Calculated properties

[PBEsol] ordered ScTe0.25Se0.75 (space group Pmmm), neutral missing Sc atom (site 1 of 3), 32-atom cell: D(E) averaged from about 0.4 eV below to about 0.4 eV above EF = 0.569 states/eV per atom
[LDA] PtCu3 (space group Pm-3m), substitutional Sb impurity at the Cu site, 1 in 24: D(E) averaged from about 0.4 eV below to about 0.4 eV above EF = 0.324 states/eV per atom
[HSE06] NaOsO3 (space group Pnma): D(E) averaged from about 0.4 eV below to about 0.4 eV above EF = 0.446 states/eV per atom
[HSE06] ZrTi2N3 (space group P-3m1), neutral Ti vacancy (site 3 of 3), 48-atom cell: D(E) averaged from about 0.4 eV below to about 0.4 eV above EF = 0.284 states/eV per atom
[LDA] ordered W0.5Mo0.5 (space group R3), neutral missing Mo atom (12-fold site), 32-atom cell: D(E) averaged from about 0.4 eV below to about 0.4 eV above EF = 0.621 states/eV per atom
[HSE06] BaLaCuO4 (space group I4mm), substitutional Zn impurity at the Cu site, 1 in 5 (remark: doubtful: the average over energy may be far from the value at the Fermi level itself, and can even change the other way): D(E) averaged from about 0.4 eV below to about 0.4 eV above EF = 0.169 states/eV per atom
[PBEsol] ordered Ga2Si0.75Ge0.25O (space group C2): D(E) averaged from about 0.4 eV below to about 0.4 eV above EF = 0.111 states/eV per atom, energy of mixing ΔE_mix (reference states: Ga2SiO and Ga2GeO, both in space group I-42d) = 0.293 meV per atom
[HSE12s] In4AsSb3 (space group P3m1), neutral In-on-Sb antisite (site 1 of 3), 32-atom cell: D(E) averaged from about 0.4 eV below to about 0.4 eV above EF = 0.138 states/eV per atom
[r2SCAN] MnPd9Ni2 (space group P4/mmm), neutral Mn-on-Pd antisite (site 1 of 4), 48-atom cell (remark: doubtful: the cells may be in different spin or electronic states, so their differences needn't come from the stated change): D(E) averaged from about 0.4 eV below to about 0.4 eV above EF = 0.858 states/eV per atom, spin polarization around the Fermi energy = -39.36 %, total magnetic moment per cell = 39.66 μ_B
[PBEsol] Co3NiCu4 (space group P3m1), substitutional Mn impurity at the Co site (site 1 of 3), 16.7% Mn: D(E) averaged from about 0.4 eV below to about 0.4 eV above EF = 1.004 states/eV per atom, spin polarization around the Fermi energy = -42.82 %, total magnetic moment per cell = 8.936 μ_B, max. atomic spin moment ms = 1.595 μ_B
[vdW-DF2] MgScCuZn (space group F-43m): D(E) averaged from about 0.4 eV below to about 0.4 eV above EF = 0.524 states/eV per atom
[MS-B86bl] BaIr2Ga3 (space group Cmcm): D(E) averaged from about 0.4 eV below to about 0.4 eV above EF = 0.419 states/eV per atom